Calculated properties

With PET-OMat-S (machine-learned potential), we obtain for Ag1 Bi1 In1 (space group Imm2) (under uniaxial strain of -1% in the [010] direction) an average volume per atom of 25.6 Å³ per atom. Calculations on O3 Ti1 V1 (space group R-3) (+2% biaxial strain parallel to (0001)) with GGA-PBE (remark: not the ground state) yield a computed energy gap of 0.00 eV. Calculations on Ba1 Ca1 O8 W2 (space group I-4) (under 15 GPa) with GGA-PBE yield an average volume per atom of 13.1 Å³ per atom. Calculations on CdNiSeTe (space group R3m) with LDA yield a DOS within ~0.2 eV of EF of 0.992 states/eV per atom and an average band velocity magnitude at EF of 3.771 10⁵ m/s. With LDA, we obtain for Re1 Se4 W1 (space group P-6m2) (under 1 GPa) a magnetic moment of 0.00 μB per atom. With r²SCAN, we obtain for Ba1 Co1 K1 O3 (space group Cmce) a computed gap between occupied and unoccupied bands at the sampled k-points (may overestimate the band gap, reported as 0 below 0.1 eV) of 0.78 eV. Calculations on F6 Ni1 Zr1 (space group Fm-3m) with PBE+U yield an average volume per atom of 16.4 Å³ per atom. With SevenNet-0 (machine-learned potential), we obtain for Ag3 Cu1 Ni2 Sn2 (space group P-4m2) (+1.6% biaxial strain parallel to (001), zero out-of-plane strain) a strain energy of 5.003 meV per atom and a direction-averaged in-plane stress σip (positive for tension) of 2.917 GPa. With rev-vdW-DF2, we obtain for Se1 Te2 Zn3 (space group I-4m2) (under uniaxial strain of -1.2% in the [001] direction) an average electron effective mass of 0.08 m0. Calculations on Al2 La1 Lu1 O6 (space group P-3m1) with GGA-PBE yield an E_form of -3.18 eV atom⁻¹. Calculations on Fe1 Pd1 (space group R-3m) with vdW-DF yield a magnetic moment of 1.61 μB per atom. In the lab, Fe1 Pd1 (disordered fcc, Fm-3m) shows a saturation moment per atom of 1.5 μB (298 K, atomically disordered). Calculations on Al2 In1 N6 Sc3 (space group P3m1) with SCAN yield a hole effective mass (harmonic mean over directions) of 0.553 m0. With r2SCAN+rVV10, we obtain for O9 Pb3 Sn2 Zr1 (space group P-3m1) an average volume per atom of 13.7 Å³ per atom. With GGA-PBE, we obtain for La1 Lu1 Rb2 S4 (space group C2/m) a hole effective mass (harmonic mean over directions) of 0.668 m0. With GGA-PBEsol, we obtain for Al1 Au2 Sn1 (space group P-6m2) an average volume per atom of 20.4 Å³ per atom. Calculations on Bi3 Ga1 In3 Sb1 (space group Pmm2) with vdW-DF-C09 yield an average volume per atom of 28.7 Å³ per atom. With r²SCAN, we obtain for O6 Se1 W1 (space group P4mm) (remark: doubtful: it includes the strain energy of another functional's geometry) an E_form of -1.14 eV atom⁻¹. With GGA-PBE, we obtain for Mg1 Te2 Zn1 (space group R-3m) an average band velocity magnitude at EF of 4.354 10⁵ m/s. With GGA-PBE, we obtain for Mo5 N8 W3 (space group P3m1) (under 2 GPa) a computed energy gap of 0.00 eV. Calculations on Al4Se3S (space group P3m1) (on the lattice of Ga4Se3S) with r2SCAN+D3(BJ) yield a hole effective mass (harmonic mean over directions) of 0.490 m0. Calculations on Au2 In1 Pd1 Sn4 (space group P2/m) (+1.5% biaxial strain parallel to (001)) with r²SCAN yield a d_max from Pd to its first coordination shell of 2.837 Å and a strain component in the direction normal to (001) of -1.904 %. With r²SCAN, we obtain for Al1 As7 In6 (space group Cm) (under uniaxial strain of -0.8% in the [100] direction) an average volume per atom of 27.5 Å³ per atom. Calculations on a two-dimensional (2D) nanosheet of In1 S1 (-1.5% in-plane uniaxial strain perpendicular to the shortest lattice vector) with HSE06@PBE yield an EA of 4.05 eV. With vdW-DF2, we obtain for ReAg (space group Cmmm) an average volume per atom of 17.6 Å³ per atom. With PBE+D3(BJ), we obtain for As1 In4 P2 Sb1 (space group P-42m) (remark: without LO-TO splitting) a highest-frequency Γ mode without LO–TO splitting of 293 cm⁻¹. Calculations on Ag1 As1 Br4 (space group C2/m) with MACE-MPA-0+D3(BJ) (machine-learned potential) yield a lowest Γ-point phonon frequency excluding acoustic modes (imaginary reported as negative) of -65.58 cm⁻¹. With GGA-PBEsol, we obtain for As1 Br6 Cs2 Rb1 (space group Fm-3m) (+1.5% biaxial strain parallel to (001)) an average electron effective mass of 0.47 m0. With GGA-PBEsol, we obtain for Br3 I3 Rb2 S1 (space group R3m) (strained +3% in shear between [0001] and [1-100]) (remark: doubtful) an average electron effective mass of 0.25 m0. Calculations on HfF2I2 (space group Cmmm) (at 0.5 GPa) with PBE+D3(BJ) (remark: doubtful) yield an average electron effective mass of 1.14 m0. With GGA-PBEsol, we obtain for cubic ZrO2 (under 8 GPa) a lowest Γ-point phonon frequency excluding acoustic modes (imaginary reported as negative) of 278.6 cm⁻¹. With GGA-PBEsol, we obtain for Mn6SiSnC2 (space group P4/mmm) a D_calc of 7.722 g cm⁻³, an average distance from each atom to its closest neighbor of 2.037 Å, a lattice parameter a of 5.349 Å, a lattice parameter c of 3.762 Å and an average distance from the Si site to its 12 nearest neighbors of 2.627 Å. With HSE06@PBE, we obtain for β-SnF2 (space group P212121) (-1% uniaxial strain along [100]) a computed smallest direct gap of 4.872 eV.